First-principles data

r²SCAN+rVV10 gives AlH3(NMe3) adsorbed on bare NiAl(110) (coverage 1.08 per nm², intact) a shortest Al(adsorbate)-Ni(surface) bond length of 2.41 angstrom, a shortest H(adsorbate)-Ni(surface) bond length of 1.53 angstrom, a largest change in d(Al–H) from the free to the adsorbed molecule of 0.247 angstrom and a largest change in d(Al–N) from the free to the adsorbed molecule of 0.028 angstrom.